DFT results

## L10 PtPd, (001) biaxial strain, ε∥ = -0.5%
PBEsol results
length of lattice vector a: 2.738 Å
length of lattice vector c: 3.920 Å